Q: What does r2SCAN give for Ni2Al3 in I4/mmm?
A: The lowest optical-branch frequency at the BZ center (negative for an imaginary mode) is 152.4 cm⁻¹.

Task: estimate the HSE06+D3(BJ) result for CuGaSTe in P-3m1.
Answer: lowest optical-branch frequency at the BZ center (negative for an imaginary mode) 14.15 cm⁻¹

Q: What does PBEsol give for Rb2CuF5 in P4/mmm (remark: not the ground state; doubtful)?
A: The lowest optical-branch frequency at the BZ center (negative for an imaginary mode) is 66.31 cm⁻¹.

Task: estimate the MEAM (force field) result for dhcp Pd (-0.8% [11-20] uniaxial strain).
Answer: lowest optical-branch frequency at the BZ center (negative for an imaginary mode) 61.12 cm⁻¹

Task: estimate the r2SCAN result for Cs2BaPtO4 in I-4m2.
Answer: lowest optical-branch frequency at the BZ center (negative for an imaginary mode) -65.81 cm⁻¹

Q: What does HSE06+D3 give for Sr2TeBr2 in R-3m (uniaxial ε_[0001] = +2.25%, ε⊥ = 0)?
A: The lowest optical-branch frequency at the BZ center (negative for an imaginary mode) is 51.63 cm⁻¹.

Q: What does PBEsol give for Heusler TiPd2Sn in Fm-3m?
A: The lowest optical-branch frequency at the BZ center (negative for an imaginary mode) is 89.21 cm⁻¹.

Q: What does PBEsol give for ZrCuZn2 in F-43m?
A: The lowest optical-branch frequency at the BZ center (negative for an imaginary mode) is 145.6 cm⁻¹, the λep is 0.422 and the electron mean free path at 300 K is 6.339 nm.

Q: What does PBEsol give for As2O3 in P31c (pressure: 5 GPa)?
A: The lowest optical-branch frequency at the BZ center (negative for an imaginary mode) is 79.39 cm⁻¹, the average high-frequency dielectric constant is 5.773, the n_avg (long-wavelength limit, mean over directions) is 2.403 and the signed birefringence (nε − nω) is 0.223.
Experiment gives As2O3 (claudetite, P21/c) at ambient pressure a size of the birefringence of 0.14 (greatest minus least index). Experiment gives As2O3 (phase not stated) at ambient pressure a refractive index of 1.755 (single crystal, at 589 nm).

Task: estimate the PET-OMAD-S (machine-learned potential) result for SrPtBi2 in Cmmm.
Answer: lowest optical-branch frequency at the BZ center (negative for an imaginary mode) 49.59 cm⁻¹

Q: What does PET-OMAD-S (machine-learned potential) give for In4NP3 in R3m (+3% isotropic strain within the (0001) plane)?
A: The lowest optical-branch frequency at the BZ center (negative for an imaginary mode) is 42.46 cm⁻¹.

Q: What does HISS give for B4CO4 in I-4?
A: The lowest optical-branch frequency at the BZ center (negative for an imaginary mode) is 508.6 cm⁻¹.

Task: estimate the PBEsol result for PrIrPt in Imma (-1% [100] uniaxial strain).
Answer: lowest optical-branch frequency at the BZ center (negative for an imaginary mode) 54.29 cm⁻¹

Q: What does HISS give for Fe2PtPd in P4/mmm (+0.8% isotropic strain within the (001) plane) (remark: doubtful: it relaxed to a cell whose proportions differ from the given one's by over 8%)?
A: The lowest optical-branch frequency at the BZ center (negative for an imaginary mode) is 130.2 cm⁻¹.

Task: estimate the HISS result for full-Heusler Co2FeAl (-3% isotropic strain within the (001) plane).
Answer: lowest optical-branch frequency at the BZ center (negative for an imaginary mode) 233.8 cm⁻¹

Q: What does GAM give for ZrNi2Si2 in I4/mmm (-0.75% isotropic strain within the (110) plane)?
A: The lowest optical-branch frequency at the BZ center (negative for an imaginary mode) is 225.6 cm⁻¹.

Q: What does r²SCAN+D3(BJ) give for ZrTe in P4/nmm (+1.2% isotropic strain within the (001) plane)?
A: The lowest optical-branch frequency at the BZ center (negative for an imaginary mode) is 50.47 cm⁻¹.

Task: estimate the r2SCAN result for Ti3Cu2 in I4/mmm.
Answer: lowest optical-branch frequency at the BZ center (negative for an imaginary mode) 151.9 cm⁻¹

Task: estimate the PET-OMat-S (machine-learned potential) result for Fe2Ni in Fd-3m.
Answer: lowest optical-branch frequency at the BZ center (negative for an imaginary mode) 70.03 cm⁻¹

Task: estimate the PET-MAD-S 1.6 (machine-learned potential) result for CdPbF6 in R-3 (+1.5% isotropic strain within the (0001) plane).
Answer: lowest optical-branch frequency at the BZ center (negative for an imaginary mode) 97.22 cm⁻¹

Q: What does r2SCAN give for InGa2P2As in Imm2?
A: The lowest optical-branch frequency at the BZ center (negative for an imaginary mode) is 70.94 cm⁻¹, the mean phonon thermal conductivity κph at a temperature of 300 K is 27.58 W m-1 K-1 and the κl,avg (300 K, no isotope scattering) is 27.99 W m-1 K-1.

Task: estimate the PET-OMAD-S (machine-learned potential) result for Ba2SrS3 in Immm.
Answer: lowest optical-branch frequency at the BZ center (negative for an imaginary mode) 75.22 cm⁻¹

Task: estimate the BEEF-vdW result for K2BaO2 in P-3m1.
Answer: lowest optical-branch frequency at the BZ center (negative for an imaginary mode) 60.76 cm⁻¹

Task: estimate the WC result for KBaSb in F-43m.
Answer: lowest optical-branch frequency at the BZ center (negative for an imaginary mode) 94.61 cm⁻¹